{"formula": "(0001)-oriented wurtzite Al0.67Sc0.33N between short-circuited titanium-terminated TiN(111) electrodes", "case": "8 cation planes thick, ordered alloy with zigzag chains of the rarer cation, rock-salt TiN strained to fit the film, single domain, with Si in place of all the outermost cations at its top interface, at the top electrode", "xc": "PBEsol on r2SCAN+rVV10 geometries", "remark": "the same calculation in r2SCAN+rVV10 missed its lab check; the electrode is strained by up to 5.6%; an interface reacted; carriers spilled into the film in r2SCAN+rVV10, so barriers and fields reflect a pinned band edge, not the interface; includes any change in the interface's bonding", "electron barrier with polarization pointing away from the electrode minus that with it pointing toward the electrode [eV]": -2.04}
{"formula": "ferroelectric orthorhombic (Pca2_1) Hf0.5Zr0.5O2(111) sandwiched between short-circuited Ir(111) electrodes", "case": "6 cation planes thick, ordered alloy, fcc Ir strained to fit the film, abrupt single-domain model, polarization counted from cubic fluorite, with 1 O added for each outermost cation at its top interface, at the bottom electrode", "xc": "RPBE on r2SCAN+rVV10 geometries", "remark": "the same calculation in r2SCAN+rVV10 missed its lab check; includes any change in the interface's bonding", "electron barrier with polarization pointing away from the electrode minus that with it pointing toward the electrode [eV]": -0.12}
{"formula": "a shorted capacitor of polar (Pca21) Hf0.5Zr0.5O2 (001) between Ta-ended TaC(111) electrodes", "case": "8 cation planes thick, ordered alloy, rock-salt TaC strained to fit the film, abrupt single-domain model, polarization counted from cubic fluorite", "xc": "RPBE on r2SCAN+rVV10 geometries", "remark": "the same calculation in r2SCAN+rVV10 missed its lab check; includes any change in the interface's bonding", "electron barrier with polarization pointing away from the electrode minus that with it pointing toward the electrode [eV]": -0.74}
{"formula": "(0001)-oriented wurtzite Al0.86B0.14N between short-circuited nitrogen-terminated TiN(111) electrodes", "case": "8 cation layers thick, ordered alloy with zigzag minority-cation chains, rock-salt TiN strained to match the film, single domain", "xc": "r2SCAN+rVV10", "remark": "this method missed its lab check; an electrode reconstructed; an interface reacted; includes any change in the interface's bonding", "electron barrier with polarization pointing away from the electrode minus that with it pointing toward the electrode [eV]": 0.03, "effective screening length λ_eff [angstrom]": 0.001}
{"formula": "MFM capacitor of tetragonal (P4mm) PbTiO3 (001) with its VN(001) top and bottom electrodes shorted", "case": "16 cation planes thick, ending in TiO2 below and PbO above, rock-salt VN strained to fit the film, abrupt single-domain model, at the bottom electrode", "xc": "spin-polarized r2SCAN+rVV10 on geometries relaxed without spin", "remark": "the same calculation in r2SCAN+rVV10 missed its lab check; the electrode is strained by up to 5.3%; sensitive to spin; carriers spilled into the film in r2SCAN+rVV10, so barriers and fields reflect a pinned band edge, not the interface; electrons in the film probably pin an interface's barrier; sensitive to the k-mesh; includes any change in the interface's bonding", "electron barrier with polarization pointing away from the electrode minus that with it pointing toward the electrode [eV]": 0.31}
{"formula": "parallel-plate capacitor of wurtzite-type AlN(0001) with both Pt(111) plates grounded", "case": "8 cation planes thick, fcc Pt strained to fit the film, abrupt single-domain model, with 1/3 N removed and 1/3 O added for each outermost cation at its top interface, at the bottom electrode", "xc": "TASK on r2SCAN+rVV10 geometries", "remark": "the same calculation in r2SCAN+rVV10 missed its lab check; an electrode reconstructed; includes any change in the interface's bonding", "electron barrier with polarization pointing away from the electrode minus that with it pointing toward the electrode [eV]": -0.05}
{"formula": "zero-bias junction of FE Hf0.5Zr0.5O2(001) (Pca2_1) with Ta-terminated TaN(111) on both sides", "case": "8 cation planes thick, ordered alloy, rock-salt TaN strained to fit the film, abrupt single-domain model, polarization counted from cubic fluorite, with 1 O removed for each outermost cation at its top interface, at the top electrode", "xc": "PBEsol on r2SCAN+rVV10 geometries", "remark": "the same calculation in r2SCAN+rVV10 missed its lab check; an electrode reconstructed; includes any change in the interface's bonding", "electron barrier with polarization pointing away from the electrode minus that with it pointing toward the electrode [eV]": 0.84}
{"formula": "CoAl(110)/Pca2_1-HfO2(001)/CoAl(110) heterostructure under short-circuit boundary conditions", "case": "tFE = 8 cation layers, CoAl (CsCl type) strained to the FE, abrupt interfaces, single domain, P referenced to Fm-3m fluorite", "xc": "r2SCAN+rVV10", "remark": "this method missed its lab check; the electrode is strained by up to 7.3%; includes any change in the interface's bonding", "electron barrier with polarization pointing away from the electrode minus that with it pointing toward the electrode [eV]": -1.28, "effective screening length λ_eff [angstrom]": -0.083}
{"formula": "a shorted capacitor of tetragonal (P4mm) PbTiO3 (001) between Ru-ended RuAl(001) electrodes", "case": "16 cation planes thick, ending in TiO2 below and PbO above, CsCl-type RuAl strained to fit the film, abrupt single-domain model, at the bottom electrode", "xc": "LDA on r2SCAN+rVV10 geometries", "remark": "the same calculation in r2SCAN+rVV10 missed its lab check; the electrode is strained by up to 8.0%; carriers spilled into the film in r2SCAN+rVV10, so barriers and fields reflect a pinned band edge, not the interface; includes any change in the interface's bonding", "electron barrier with polarization pointing away from the electrode minus that with it pointing toward the electrode [eV]": 0.78}
{"formula": "short-circuited Pt(001)/PbZr0.5Ti0.5O3(001)/Pt(001) capacitor with a tetragonal P4mm film", "case": "16 cation planes thick, ending in (Zr,Ti)O2 below and PbO above, ordered alloy, fcc Pt strained to fit the film, abrupt single-domain model, at the bottom electrode", "xc": "PBEsol on r2SCAN+rVV10 geometries", "remark": "the same calculation in r2SCAN+rVV10 missed its lab check; includes any change in the interface's bonding", "electron barrier with polarization pointing away from the electrode minus that with it pointing toward the electrode [eV]": 0.50}
{"formula": "zero-bias junction of FE Hf0.5Zr0.5O2(001) (Pca2_1) with Hf-terminated HfN(111) on both sides", "case": "NaCl-type HfN strained onto a cation-ordered film of 8 cation planes, sharp-interface monodomain model, polarization relative to the cubic CaF₂-type structure", "xc": "RPBE on r2SCAN+rVV10 geometries", "remark": "the same calculation in r2SCAN+rVV10 missed its lab check; the electrode is strained by up to 5.3%; includes any change in the interface's bonding", "electron barrier with polarization pointing away from the electrode minus that with it pointing toward the electrode [eV]": 0.49}
{"formula": "short-circuited W(110)/ZrO2(001)/W(110) capacitor with a polar Pca2_1 film", "case": "8 cation planes thick, bcc W strained to fit the film, abrupt single-domain model, polarization counted from cubic fluorite, with 1/2 F added for each outermost cation at its top interface, at the bottom electrode", "xc": "TASK on r2SCAN+rVV10 geometries", "remark": "the same calculation in r2SCAN+rVV10 missed its lab check; includes any change in the interface's bonding", "electron barrier with polarization pointing away from the electrode minus that with it pointing toward the electrode [eV]": -0.34}
{"formula": "ferroelectric orthorhombic (Pca2_1) Hf0.5Zr0.5O2(001) sandwiched between short-circuited Ni(001) electrodes", "case": "thickness = 8 cation planes, ordered alloy configuration, misfit strain applied to the fcc Ni electrodes, abrupt interfaces and a single domain assumed, polarization w.r.t. nonpolar cubic fluorite", "xc": "RPBE on r2SCAN+rVV10 geometries", "remark": "the same calculation in r2SCAN+rVV10 missed its lab check; includes any change in the interface's bonding", "electron barrier with polarization pointing away from the electrode minus that with it pointing toward the electrode [eV]": -0.45}
{"formula": "ferroelectric orthorhombic (Pca2_1) HfO2(111) sandwiched between short-circuited Pd(111) electrodes", "case": "single-domain film of 6 cation layers, sharp interfaces, fcc Pd electrodes strained to the film lattice, P relative to cubic fluorite", "xc": "PBEsol on r2SCAN+rVV10 geometries", "remark": "the same calculation in r2SCAN+rVV10 missed its lab check; includes any change in the interface's bonding", "electron barrier with polarization pointing away from the electrode minus that with it pointing toward the electrode [eV]": 0.16}
{"formula": "zero-bias junction of FE Hf0.5Zr0.5O2(001) (Pca2_1) with N-terminated WN(0001) on both sides", "case": "8 cation layers thick, ordered alloy, NiAs-type WN strained to match the film, abrupt interfaces, single domain, polarization relative to cubic fluorite", "xc": "LDA on r2SCAN+rVV10 geometries", "remark": "the same calculation in r2SCAN+rVV10 missed its lab check; the electrode is strained by up to 7.2%; the relaxation didn't fully converge; an electrode reconstructed; includes any change in the interface's bonding", "electron barrier with polarization pointing away from the electrode minus that with it pointing toward the electrode [eV]": -1.78}
{"formula": "short-circuited Au(001)/PbTiO3(001)/Au(001) capacitor with a tetragonal P4mm film", "case": "N = 17 cation planes, TiO2-ended film, epitaxially strained fcc Au electrodes, abrupt interfaces, one polar domain", "xc": "RPBE on r2SCAN+rVV10 geometries", "remark": "the same calculation in r2SCAN+rVV10 missed its lab check; the electrode is strained by up to 5.7%; sensitive to the k-mesh; a band edge is near the Fermi level in r2SCAN+rVV10, so carriers may spill into the film; includes any change in the interface's bonding", "electron barrier with polarization pointing away from the electrode minus that with it pointing toward the electrode [eV]": 0.85}
{"formula": "short-circuited W(110)/Hf0.5Zr0.5O2(001)/W(110) capacitor with a polar Pca2_1 film", "case": "8 cation planes thick, ordered alloy, bcc W strained to fit the film, abrupt single-domain model, polarization counted from cubic fluorite, with 1/2 H added for each outermost cation at its top interface, at the top electrode", "xc": "RPBE on r2SCAN+rVV10 geometries", "remark": "the same calculation in r2SCAN+rVV10 missed its lab check; includes any change in the interface's bonding", "electron barrier with polarization pointing away from the electrode minus that with it pointing toward the electrode [eV]": -0.10}
{"formula": "ferroelectric orthorhombic (Pca2_1) Hf0.5Zr0.5O2(111) sandwiched between short-circuited Rh(111) electrodes", "case": "6 cation planes thick, ordered alloy, fcc Rh strained to fit the film, abrupt single-domain model, polarization counted from cubic fluorite, with 1/2 O added for each outermost cation at its top interface, at the bottom electrode", "xc": "TASK on r2SCAN+rVV10 geometries", "remark": "the same calculation in r2SCAN+rVV10 missed its lab check; includes any change in the interface's bonding", "electron barrier with polarization pointing away from the electrode minus that with it pointing toward the electrode [eV]": -0.01}
{"formula": "zero-bias junction of FE HfO2(001) (Pca2_1) with Ti-terminated TiN(111) on both sides", "case": "8 cation planes thick, rock-salt TiN strained to fit the film, abrupt single-domain model, polarization counted from cubic fluorite, with 1 O added for each outermost cation at its top interface, at the top electrode", "xc": "spin-polarized r2SCAN+rVV10 on geometries relaxed without spin", "remark": "the same calculation in r2SCAN+rVV10 missed its lab check; includes any change in the interface's bonding", "electron barrier with polarization pointing away from the electrode minus that with it pointing toward the electrode [eV]": 0.73}
{"formula": "parallel-plate capacitor of wurtzite-type Al0.67Sc0.33N(0001) with both Mo(110) plates grounded", "case": "8 cation planes thick, ordered alloy with zigzag chains of the rarer cation, bcc Mo strained to fit the film, abrupt single-domain model, with Ta in place of the metal of the electrode's first plane at its top interface, at the bottom electrode", "xc": "r2SCAN+rVV10", "remark": "this method missed its lab check; includes any change in the interface's bonding", "electron barrier with polarization pointing away from the electrode minus that with it pointing toward the electrode [eV]": -0.41, "effective screening length λ_eff [angstrom]": -0.016}
{"formula": "short-circuited bottom SrRuO3(001) (SrO-terminated) / tetragonal P4mm PbTiO3(001) / top Pd(001) capacitor", "case": "17 cation planes thick, ending in TiO2, cubic perovskite SrRuO3 and fcc Pd strained to fit the film, abrupt single-domain model, at the bottom electrode", "xc": "RPBE on r2SCAN+rVV10 geometries", "remark": "the same calculation in r2SCAN+rVV10 missed its lab check; sensitive to spin; a band edge is near the Fermi level in r2SCAN+rVV10, so carriers may spill into the film; carriers spilled into the film in r2SCAN+rVV10, so barriers and fields reflect a pinned band edge, not the interface; includes any change in the interface's bonding", "electron barrier with polarization pointing away from the electrode minus that with it pointing toward the electrode [eV]": 1.52}
{"formula": "zero-bias junction of FE Hf0.5Zr0.5O2(001) (Pca2_1) with O-terminated RuO2(100) on both sides", "case": "8 cation planes thick, ordered alloy, rutile RuO2 strained to fit the film, abrupt single-domain model, polarization counted from cubic fluorite, with 1/2 O added for each outermost cation at its top interface, at the bottom electrode", "xc": "spin-polarized r2SCAN+rVV10 on geometries relaxed without spin", "remark": "the same calculation in r2SCAN+rVV10 missed its lab check; sensitive to spin; includes any change in the interface's bonding", "electron barrier with polarization pointing away from the electrode minus that with it pointing toward the electrode [eV]": 1.59}
{"formula": "wurtzite ZnO(0001) capacitor with Mo-terminated MoN(0001) electrodes under short-circuit boundary conditions", "case": "8 cation planes thick, NiAs-type MoN strained to fit the film, single domain", "xc": "PBEsol with a finer k-mesh on r2SCAN+rVV10 geometries", "remark": "the same calculation in r2SCAN+rVV10 missed its lab check; an interface reacted; a band edge is near the Fermi level in r2SCAN+rVV10, so carriers may spill into the film; includes any change in the interface's bonding", "electron barrier with polarization pointing away from the electrode minus that with it pointing toward the electrode [eV]": 0.28}
{"formula": "short-circuited Ru(0001)/HfO2(111)/Ru(0001) capacitor with a polar Pca2_1 film", "case": "6 cation planes thick, hcp Ru strained to fit the film, abrupt single-domain model, polarization counted from cubic fluorite, with 1 O removed for each outermost cation at its top interface, at the bottom electrode", "xc": "PBEsol with a finer k-mesh on r2SCAN+rVV10 geometries", "remark": "the same calculation in r2SCAN+rVV10 missed its lab check; includes any change in the interface's bonding", "electron barrier with polarization pointing away from the electrode minus that with it pointing toward the electrode [eV]": -0.30}
{"formula": "short-circuited W(110)/HfO2(001)/W(110) capacitor with a polar Pca2_1 film", "case": "8 cation planes thick, bcc W strained to fit the film, abrupt single-domain model, polarization counted from cubic fluorite, with 1 O removed for each outermost cation at its top interface, at the bottom electrode", "xc": "LDA on r2SCAN+rVV10 geometries", "remark": "the same calculation in r2SCAN+rVV10 missed its lab check; includes any change in the interface's bonding", "electron barrier with polarization pointing away from the electrode minus that with it pointing toward the electrode [eV]": -0.67}
{"formula": "ferroelectric orthorhombic (Pca2_1) Hf0.5Zr0.5O2(111) sandwiched between short-circuited Pt(111) electrodes", "case": "6 cation planes thick, ordered alloy, fcc Pt strained to fit the film, abrupt single-domain model, polarization counted from cubic fluorite, with Y in place of all the outermost cations and 1/2 O removed for each outermost cation at its top interface, at the bottom electrode", "xc": "PBEsol on r2SCAN+rVV10 geometries", "remark": "the same calculation in r2SCAN+rVV10 missed its lab check; an electrode reconstructed; includes any change in the interface's bonding", "electron barrier with polarization pointing away from the electrode minus that with it pointing toward the electrode [eV]": -0.05}
{"formula": "a shorted capacitor of polar (Pca21) ZrO2 (001) between Ti-ended TiN(111) electrodes", "case": "8 cation planes thick, rock-salt TiN strained to fit the film, abrupt single-domain model, polarization counted from cubic fluorite, with 1/2 O added for each outermost cation at its top interface, at the top electrode", "xc": "RPBE on r2SCAN+rVV10 geometries", "remark": "the same calculation in r2SCAN+rVV10 missed its lab check; a band edge is near the Fermi level in r2SCAN+rVV10, so carriers may spill into the film; electrons in the film probably pin an interface's barrier; includes any change in the interface's bonding", "electron barrier with polarization pointing away from the electrode minus that with it pointing toward the electrode [eV]": 0.18}
{"formula": "short-circuited SrRuO3/PbTiO3/SrRuO3 (001) capacitor with a tetragonal P4mm film and RuO2-terminated electrodes", "case": "17 cation planes thick, ending in PbO, cubic perovskite SrRuO3 strained to fit the film, abrupt single-domain model, with Ca in place of all the outermost cations at its top interface, at the top electrode", "xc": "TASK on r2SCAN+rVV10 geometries", "remark": "the same calculation in r2SCAN+rVV10 missed its lab check; sensitive to spin; a band edge is near the Fermi level in r2SCAN+rVV10, so carriers may spill into the film; includes any change in the interface's bonding", "electron barrier with polarization pointing away from the electrode minus that with it pointing toward the electrode [eV]": 1.72}
{"formula": "a shorted capacitor of wurtzite Zn0.67Mg0.33O (0001) between Hf(0001) electrodes", "case": "8 cation planes thick, ordered alloy with zigzag chains of the rarer cation, hcp Hf strained to fit the film, single domain", "xc": "LDA on r2SCAN+rVV10 geometries", "remark": "the same calculation in r2SCAN+rVV10 missed its lab check; an interface reacted; a band edge is near the Fermi level in r2SCAN+rVV10, so carriers may spill into the film; includes any change in the interface's bonding", "electron barrier with polarization pointing away from the electrode minus that with it pointing toward the electrode [eV]": -0.13}
{"formula": "(0001)-oriented wurtzite Zn0.67Mg0.33O between short-circuited aluminum-terminated RhAl(001) electrodes", "case": "8 cation monolayers, ordered supercell with zigzag chains of the less abundant cation, CsCl-type RhAl strained to match the film in-plane, single-domain", "xc": "PBEsol on r2SCAN+rVV10 geometries", "remark": "the same calculation in r2SCAN+rVV10 missed its lab check; the electrode is strained by up to 5.8%; an interface reacted; a band edge is near the Fermi level in r2SCAN+rVV10, so carriers may spill into the film; includes any change in the interface's bonding", "electron barrier with polarization pointing away from the electrode minus that with it pointing toward the electrode [eV]": -0.52}
{"formula": "zero-bias junction of FE Hf0.5Zr0.5O2(001) (Pca2_1) with Ti-terminated TiN(111) on both sides", "case": "8 cation planes thick, ordered alloy, rock-salt TiN strained to fit the film, abrupt single-domain model, polarization counted from cubic fluorite, with La in place of all the outermost cations and 1/2 O removed for each outermost cation at its top interface, at the bottom electrode", "xc": "r2SCAN+rVV10", "remark": "this method missed its lab check; sensitive to spin; includes any change in the interface's bonding", "electron barrier with polarization pointing away from the electrode minus that with it pointing toward the electrode [eV]": 0.55, "effective screening length λ_eff [angstrom]": 0.054}
{"formula": "short-circuited Mo(110)/Hf0.5Zr0.5O2(001)/Mo(110) capacitor with a polar Pca2_1 film", "case": "8 cation planes thick, ordered alloy, bcc Mo strained to fit the film, abrupt single-domain model, polarization counted from cubic fluorite, with Zn in place of all the outermost cations and 1 O removed for each outermost cation at its top interface, at the top electrode", "xc": "r2SCAN+rVV10", "remark": "this method missed its lab check; includes any change in the interface's bonding", "electron barrier with polarization pointing away from the electrode minus that with it pointing toward the electrode [eV]": 0.72, "effective screening length λ_eff [angstrom]": 0.063}